Computed values

1. α-elemental gallium, biaxially strained by +0.5% in the (100) plane: SevenNet-0 (machine-learned potential) (remark: doubtful: it relaxed to a cell whose proportions differ from the given one's by over 8%) lowest optical phonon at the zone centre (negative if imaginary) 59.84 cm⁻¹
2. willemite-II trisilicon tetranitride: r2SCAN lowest optical phonon at the zone centre (negative if imaginary) 291.8 cm⁻¹
3. tetragonal palladous oxide (space group P4$_{2}$/mmc): PET-MAD-S 1.6+D3(BJ) (machine-learned potential) lowest optical phonon at the zone centre (negative if imaginary) 161.7 cm⁻¹
4. AlLa$_{2}$O$_{6}$Sc (space group R-3): SevenNet-l3i5 (machine-learned potential) lowest optical phonon at the zone centre (negative if imaginary) 46.38 cm⁻¹